Simulation summary

1. (100)-oriented ZrSnO4 surface [I-4m2], 4.0 Å film: DFT-LDA ionization potential (IP) 7.92 eV
2. ordered AgAlS0.5Se1.5 [C2], substitutional phosphorus impurity at the sulfur site, 1 in 4: r²SCAN total spin magnetic moment of the cell 0.997 μ_B, largest local spin magnetic moment μ_spin 0.241 μ_B
3. Mg6TiO8 [Fm-3m], substitutional gallium impurity at the magnesium site, 16.7% Ga: r²SCAN cell parameter a 8.423 Å, ⟨d⟩ from the doped site to its 6 NNs 2.053 Å, volumetric strain based on volume per atom -0.133 %
4. (010)-oriented K2CuNbSe4 surface [Fddd], 6.7 Å film: HISS calculated minimum direct band gap 2.970 eV
5. ordered GaTe0.375Se0.625 [Pm], neutral tellurium self-interstitial, 32-atom cell, from the pure elements: rVV10 formation enthalpy 2.00 eV
6. ordered TlOCl0.5Br0.5 [Pmm2], 2D sheet, 3 layers: MS1 (remark: doubtful) ionization potential (IP) 7.58 eV
7. AgAl5 [P3m1], Ge substituting for Al (site 6 of 10), 1 in 40: SCAN+rVV10 (remark: doubtful: it includes the strain energy of another functional's geometry) energy of substitution 0.28 eV
8. (010)-oriented Ca2MgWN4 surface [Pmn21], 12.8 Å film: SCAN electron affinity 1.22 eV
9. WV2IrO8 [Imm2]: EV93 calculated E_g 0.00 eV
10. ordered Ge0.5Si0.5O2 [Cmmm]: PET-OMat-S (machine-learned potential) volume 8.9 Å³/atom
11. K3WO3F3 [R3]: r²SCAN cell parameter a 6.230 Å, unit-cell edge length c 15.25 Å
12. ordered In0.875Al0.125P0.5As0.5 [Cmm2], neutral phosphorus-on-arsenic antisite defect (next to 4 In), 32-atom cell, from the pure elements: PET-OMAD-S+D3(BJ) (machine-learned potential) formation enthalpy -0.07 eV
13. Sr2SnSbP [Cm]: r²SCAN volume 31.4 Å³/atom
14. TiTaCo2 [P4/mmm], (110) surface, 4.0 Å film: r²SCAN WF 4.20 eV
15. (100)-oriented BaAgBi surface [P4/nmm], 5.0 Å film: HISS+SOC ionization potential (IP) 2.66 eV
16. In3GaSe3S, Cd substituting for Ga (next to 1 In, 1 S and 2 Se) in a sheet, 1 in 4: DFT-LDA electron affinity 5.63 eV